DFT results

formula  functional  energy above the quartz form [kJ/mol per T]
CAN-AlPO₄ (293 K, 1.8 bar)  PBE-D3(BJ)  10.4
CAN-SiO₂ (360 K, 2 bar)  PBE-D3(BJ)  10.4
LAU-type GeO2 at 220 K and 1 bar  PBE-D3(BJ)  13.6
ATS-type BPO₄ molecular sieve at 3.5 bar and 325 K  PBE-D3(BJ)  2.84
LAU-type GaPO₄ (380 K, 3 bar)  PBE-D3(BJ)  11.9